First-principles data

Calculations on ordered FrNa0.5Li1.5P in Pm with r2SCANh (remark: doubtful: it includes the strain energy of another functional's geometry) yield an E_mix (ref. FrNa2P and FrLi2P, both Pmmn) of 27.23 meV atom⁻¹.